r²SCAN predicts that Cr2Ni5Ir2 in P-1 has a Cr 3d projected DOS at the Fermi level (states/eV per Cr atom) of 0.79, a Ni 3d projected DOS at the Fermi level (states/eV per Ni atom) of 0.95 and an Ir 5d projected DOS at the Fermi level (states/eV per Ir atom) of 0.98.
r²SCAN predicts that FeNi14Zn in Amm2 has a Fe 3d projected DOS at the Fermi level (states/eV per Fe atom) of 0.68, a Ni 3d projected DOS at the Fermi level (states/eV per Ni atom) of 1.04 and a Zn 3d projected DOS at the Fermi level (states/eV per Zn atom) of 0.016.
r²SCAN predicts that Fe3Si in I4/mmm has a Fe 3d projected DOS at the Fermi level (states/eV per Fe atom) of 0.42 and a Si 3p projected DOS at the Fermi level (states/eV per Si atom) of 0.22.
r²SCAN gives Pt9AgSn2 in P4/mmm a Pt 5d projected DOS at the Fermi level (states/eV per Pt atom) of 0.88, an Ag 4d projected DOS at the Fermi level (states/eV per Ag atom) of 0.20, a Sn 5s projected DOS at the Fermi level (states/eV per Sn atom) of 0.14 and a Sn 5p projected DOS at the Fermi level (states/eV per Sn atom) of 0.15.
r²SCAN gives CeTh3N4 in Cmmm a Ce 5d projected DOS at the Fermi level (states/eV per Ce atom) of 0.46, a Ce 4f projected DOS at the Fermi level (states/eV per Ce atom) of 0.92, a Th 6d projected DOS at the Fermi level (states/eV per Th atom) of 0.44, a Th 5f projected DOS at the Fermi level (states/eV per Th atom) of 0.26 and a N 2p projected DOS at the Fermi level (states/eV per N atom) of 0.054.
r²SCAN predicts that Mg2Rh2Si in P4/mbm has a Rh 4d projected DOS at the Fermi level (states/eV per Rh atom) of 0.48 and a Si 3p projected DOS at the Fermi level (states/eV per Si atom) of 0.42.
r²SCAN gives ScTiGa2 in P4/mmm a Sc 3d projected DOS at the Fermi level (states/eV per Sc atom) of 0.45, a Ti 3d projected DOS at the Fermi level (states/eV per Ti atom) of 0.55, a Ga 4s projected DOS at the Fermi level (states/eV per Ga atom) of 0.025 and a Ga 4p projected DOS at the Fermi level (states/eV per Ga atom) of 0.16.
r²SCAN gives Ba2PtZn7 in P-4m2 a Ba 5d projected DOS at the Fermi level (states/eV per Ba atom) of 0.95, a Pt 5d projected DOS at the Fermi level (states/eV per Pt atom) of 0.22 and a Zn 3d projected DOS at the Fermi level (states/eV per Zn atom) of 0.007.
r²SCAN gives Y6C4Te in Cmcm an Y 4d projected DOS at the Fermi level (states/eV per Y atom) of 0.18, a C 2p projected DOS at the Fermi level (states/eV per C atom) of 0.27, a Te 5s projected DOS at the Fermi level (states/eV per Te atom) of 0.005 and a Te 5p projected DOS at the Fermi level (states/eV per Te atom) of 0.034.
r2SCAN+rVV10 gives Ag3TcI2Cl6 in C2/m an Ag 4d projected DOS at the Fermi level (states/eV per Ag atom) of 0.38, a Tc 4d projected DOS at the Fermi level (states/eV per Tc atom) of 0.31, an I 5p projected DOS at the Fermi level (states/eV per I atom) of 0.80 and a Cl 3p projected DOS at the Fermi level (states/eV per Cl atom) of 0.19.
r²SCAN predicts that Ba2Mg6Si3 in P-62m has a Ba 5d projected DOS at the Fermi level (states/eV per Ba atom) of 0.74 and a Si 3p projected DOS at the Fermi level (states/eV per Si atom) of 0.42.
r²SCAN predicts that Ti2NiRu in P4/mmm has a Ti 3d projected DOS at the Fermi level (states/eV per Ti atom) of 0.62, a Ni 3d projected DOS at the Fermi level (states/eV per Ni atom) of 0.30 and a Ru 4d projected DOS at the Fermi level (states/eV per Ru atom) of 0.16.
r²SCAN gives TiCoIr2 in P4/mmm a Ti 3d projected DOS at the Fermi level (states/eV per Ti atom) of 0.40, a Co 3d projected DOS at the Fermi level (states/eV per Co atom) of 0.95 and an Ir 5d projected DOS at the Fermi level (states/eV per Ir atom) of 0.59.
r²SCAN predicts that Li4MgPt2Al in P-4m2 has a Pt 5d projected DOS at the Fermi level (states/eV per Pt atom) of 0.17 and an Al 3p projected DOS at the Fermi level (states/eV per Al atom) of 0.68.
r²SCAN predicts that Pd3Sn2Ge in P21/m has a Pd 4d projected DOS at the Fermi level (states/eV per Pd atom) of 0.18, a Sn 5s projected DOS at the Fermi level (states/eV per Sn atom) of 0.099, a Sn 5p projected DOS at the Fermi level (states/eV per Sn atom) of 0.27, a Ge 4s projected DOS at the Fermi level (states/eV per Ge atom) of 0.059 and a Ge 4p projected DOS at the Fermi level (states/eV per Ge atom) of 0.39.
r2SCAN+rVV10 gives rock-salt EuTe a Eu 5d projected DOS at the Fermi level (states/eV per Eu atom) of 0.041, a Eu 4f projected DOS at the Fermi level (states/eV per Eu atom) of 0.33, a Te 5s projected DOS at the Fermi level (states/eV per Te atom) of 0.00 and a Te 5p projected DOS at the Fermi level (states/eV per Te atom) of 0.028.
r²SCAN predicts that Sc4AgGaAl2 in R-3m has a Sc 3d projected DOS at the Fermi level (states/eV per Sc atom) of 1.06, an Ag 4d projected DOS at the Fermi level (states/eV per Ag atom) of 0.20, a Ga 4s projected DOS at the Fermi level (states/eV per Ga atom) of 0.020, a Ga 4p projected DOS at the Fermi level (states/eV per Ga atom) of 0.28 and an Al 3p projected DOS at the Fermi level (states/eV per Al atom) of 0.27.
r²SCAN predicts that CoRh3Pt12 in P4/mmm has a Co 3d projected DOS at the Fermi level (states/eV per Co atom) of 0.73, a Rh 4d projected DOS at the Fermi level (states/eV per Rh atom) of 1.78 and a Pt 5d projected DOS at the Fermi level (states/eV per Pt atom) of 1.06.
r²SCAN predicts that NiGe4 in I4/mmm has a Ni 3d projected DOS at the Fermi level (states/eV per Ni atom) of 0.44, a Ge 4s projected DOS at the Fermi level (states/eV per Ge atom) of 0.083 and a Ge 4p projected DOS at the Fermi level (states/eV per Ge atom) of 0.27.
r²SCAN predicts that SrPd2SnP in P4/nmm has a Sr 4d projected DOS at the Fermi level (states/eV per Sr atom) of 0.38, a Pd 4d projected DOS at the Fermi level (states/eV per Pd atom) of 0.36, a Sn 5s projected DOS at the Fermi level (states/eV per Sn atom) of 0.082, a Sn 5p projected DOS at the Fermi level (states/eV per Sn atom) of 0.32 and a P 3p projected DOS at the Fermi level (states/eV per P atom) of 0.65.
r²SCAN gives La3Pt2Zn4 in C2/m a La 5d projected DOS at the Fermi level (states/eV per La atom) of 1.01, a La 4f projected DOS at the Fermi level (states/eV per La atom) of 0.13, a Pt 5d projected DOS at the Fermi level (states/eV per Pt atom) of 0.15 and a Zn 3d projected DOS at the Fermi level (states/eV per Zn atom) of 0.007.
r²SCAN gives EuRu4B4 in I41/acd a Eu 5d projected DOS at the Fermi level (states/eV per Eu atom) of 0.40, a Eu 4f projected DOS at the Fermi level (states/eV per Eu atom) of 1.87, a Ru 4d projected DOS at the Fermi level (states/eV per Ru atom) of 1.13 and a B 2p projected DOS at the Fermi level (states/eV per B atom) of 0.19.
r²SCAN predicts that TaV2PtN in P4/mmm has a Ta 5d projected DOS at the Fermi level (states/eV per Ta atom) of 0.37, a V 3d projected DOS at the Fermi level (states/eV per V atom) of 0.50, a Pt 5d projected DOS at the Fermi level (states/eV per Pt atom) of 0.19 and a N 2p projected DOS at the Fermi level (states/eV per N atom) of 0.054.
r²SCAN gives NbCoB4 in P6/mmm a Nb 4d projected DOS at the Fermi level (states/eV per Nb atom) of 0.35, a Co 3d projected DOS at the Fermi level (states/eV per Co atom) of 0.59 and a B 2p projected DOS at the Fermi level (states/eV per B atom) of 0.080.